Computed values

According to r²SCAN, Ga₄RhNiSr₂ (No. 38) has a V_zz(Ni) of -2.81 ×10²¹ V/m², a η_Q(Ni) of 0.95, a Ni NQCC (absolute value) of 11.0 MHz, a highest-frequency Ni NQR line of 6.29 MHz, a V_zz(Rh) of 6.53 ×10²¹ V/m² and a η_Q(Rh) of 0.32.
At the r2SCAN+rVV10 level, Rb2SrSn2Te4 (C2/m) shows a convex hull distance ΔE_hull of 7 meV atom⁻¹, an atomisation energy per atom of 3.32 eV per atom, a ρ_calc of 4.91 g cm⁻³ and a spin-orbit-corrected formation energy per atom of -1.027 eV per atom.
According to r²SCAN, AlAuTi₂ (No. 123) has a ΔE_f of -0.52 eV per atom.
At the r²SCAN level, MgHf2CoIr2Al2 (P-4m2) shows a mean Bader basin volume V_Bader of Mg of 5.3 Å3, a mean Bader basin volume V_Bader of Hf of 13.3 Å3, a mean Bader basin volume V_Bader of Co of 14.7 Å3, a mean Bader basin volume V_Bader of Ir of 30.8 Å3 and a mean Bader basin volume V_Bader of Al of 8.5 Å3.
According to r2SCAN+U, Fe2HfF8 (I-42m) has a ΔE_f of -3.23 eV per atom.
At the r²SCAN level, SnMg₂GeP₄ (No. 82) shows a P 3p electron count per atom (filled states) of 4.2 and a phosphorus 3p band centre (filled states only, valence band top at zero) of -2.13 eV.
According to r2SCAN+U, RbSrCrF6 (Imma) has a Sr NQCC (absolute value) of 61.9 MHz, a highest-frequency Sr NQR line of 9.82 MHz, a V_zz(Cr) of 6.44 ×10²¹ V/m², a η_Q(Cr) of 0.01, a Cr NQCC (absolute value) of 23.3 MHz and a highest-frequency Cr NQR line of 11.7 MHz.
According to r²SCAN, Ba2GaF8 (P-1) has a F 2p electron count per atom (filled states) of 5.7 and an occupied F 2p band center relative to the Fermi level of -1.50 eV.